DFT results

formula; symmetry; system; theory; remark; result
Rh; Fm-3m; freestanding (100) thin film (t = 1.14 nm), 6-atomic-layer slab, ordered Cl adsorption on the top side at a coverage of 6.9 × 10¹⁴ atoms/cm²; DFT (r2SCAN); "not checked against measurements; magnetic here, unlike the bulk, perhaps spuriously"; chlorine adsorption energy ΔE_ads per adatom (referenced to ½ Cl2, negative if favorable, without zero-point correction) -2.24 eV
a-InGaZnO4 with each replaced O exchanged for 2 F, 7.7 per nm², starting from the bare surface; -; recoil ejection of ZnF from the surface, kick along the outward normal to the group ZnF as a whole with ligands that it shared with its neighbours, which has 1 Zn-O, 3 Zn-F and 1 F-Ga bonds to the surface and whose Zn lies 1.01 Å below the highest atom, 1.16 nm² cell at 0 K; DFT (r2SCAN); a learned potential made the glass; "mean partial charge from Bader analysis on the fluorine attached to it before momentum transfer -0.74 e; mean partial charge from Bader analysis on the gallium attached to it before momentum transfer 2.02 e; mean partial charge from Bader analysis on the oxygen attached to it before momentum transfer -1.25 e"
amorphous InGaZnO_x (In/Ga/Zn molar ratio 1/2/1); -; "O atom (bonded to 1 In, 2 Ga and 1 Zn; 3.47 Å from the defect) at interstitial H (charge +1; as a hydroxyl; nearest metals Ga at 2.4 Å, Zn at 2.6 Å, Ga at 2.7 Å, Ga at 3.3 Å and In at 3.4 Å)"; DFT (r2SCAN); "such values missed their lab check; a learned potential made the glass"; "nuclear quadrupole coupling constant C_Q of ¹⁷O 2.68 MHz; asymmetry parameter η of the electric field gradient tensor 0.72"
COOH on Mo(110) with 1.7 preadsorbed C6H6 per nm²; -; lateral cell area: 1.75 nm²; r2SCAN+rVV10//rev-vdW-DF2; the same calculation in rev-vdW-DF2 missed its lab check on clean surfaces; ΔE_f (vs. H2O(g), CH4(g), H2(g)) 0.61 eV
diamond-cubic Ge; Fd-3m; H–vacancy complex (H_i–V_Ge), at the measured lattice, charge 0, spin 1/2, about Cs symmetry, nucleus: Ge with 4 Ge at 2.44 to 2.49 Å, 5.89 Å from the atom with the most spin, mean of 2 alike; hybrid DFT (HSE06); "probably depends on the cell's size; sensitive to the k-mesh"; "spin density integrated over the atom's Voronoi cell 0.035 electrons; atomic s spin population ρ_s (PAW sphere) 0.003 electrons; net p-electron spin within the atom's projector augmented-wave sphere 0.019 electrons"
RuH2(PF3)4 on Ru(0001) with 5.7 preadsorbed NH per nm²; -; lateral cell area: 1.59 nm²; rev-vdW-DF2; "an adsorbed state may be short-lived; only a state on top of the layer, and a chemisorbed one may have been missed; it may split as it lands"; "d_max(Ru-P) within the adsorbate 2.27 Å; d_max(F-P) within the adsorbate 1.58 Å; d_max(Ru-H) within the adsorbate 1.66 Å"
AlRh; Pm-3m; vacancy-assisted Pt migration, substitutional on the Al site, paired with V_Al; DFT (r2SCAN); -; "net atomic charge of Pt from Bader analysis, lowest-energy state -0.79 e; μ(Pt) in the lowest-energy state 0 μB; relaxation volume in the lowest-energy state -1.8 Å^3; d_min(Pt-Rh) in the lowest-energy configuration 2.66 Å; d_min(Pt-Al) in the lowest-energy configuration 2.90 Å"
interstitial H near the SiO2/Al0.25Ga0.75N interfaces on both polar faces; -; 3.4 Å into the Al0.25Ga0.75N from interface 1, the metal face, (0001), of Al0.25Ga0.75N against SiO2, bonded to 1 N at charge +1, bonded to 2 Al + 1 Ga at charge -1; hybrid DFT (HSE06); "one site in one model; its depth differs with its charge"; "M_tot (spin) for charge state +1 0.00 μB; nearest-neighbour distance of the H atom (H–N), q = +1 1.014 Å; q_IAO(H), charge state +1 0.25 e"